{"formula": "monoclinic ZrO2", "sg": "P21/c", "case": "Ca on Zr's site next to Si on Zr's site, charge -1, spin 1/2, about C1 symmetry, nucleus: Zr with 7 O at 2.03 to 2.24 Å, 2.22 Å from the atom with the most spin", "xc": "DD-PBE0 on HSE06 geometries", "remark": "this charge is never the stable one", "⁹¹Zr nuclear quadrupole coupling constant (NQCC) [MHz]": 28.1, "spin-up minus spin-down electron count in the atom's Voronoi cell [electrons]": -0.007}
{"formula": "HZO", "sg": "Pc", "case": "Hf-site Si paired with O-site C (Si_Hf–C_O), polar orthorhombic phase, Hf and Zr in alternate (001) planes, charge +1, spin 1/2, on the O site with 2 Hf and 1 Zr at a mean 2.11 Å, about C1 symmetry, nucleus: Zr with 7 O at 2.09 to 2.26 Å, 3.12 Å from the atom with the most spin", "xc": "HSE06 hybrid DFT", "⁹¹Zr nuclear quadrupole coupling constant (NQCC) [MHz]": -38.8, "EFG asymmetry parameter η": 0.81, "spin-up minus spin-down electron count in the atom's Voronoi cell [electrons]": 0.010, "atomic s spin population ρ_s (PAW sphere) [electrons]": 0.003, "N_p↑ − N_p↓ in the atom's PAW sphere [electrons]": 0.001, "N_d↑ − N_d↓ in the atom's PAW sphere [electrons]": 0.007}
{"formula": "w-aluminum nitride", "case": "Al-site Zr paired with Al-site Ca (Zr_Al–Ca_Al), charge +1, spin 1/2, about C1 symmetry, nucleus: Zr with 4 N at 1.99 to 2.07 Å, part of the defect, 4.73 Å from the atom with the most spin", "xc": "r²SCAN on HSE06 geometries", "⁹¹Zr nuclear quadrupole coupling constant (NQCC) [MHz]": -25.4, "spin-up minus spin-down electron count in the atom's Voronoi cell [electrons]": 0.000}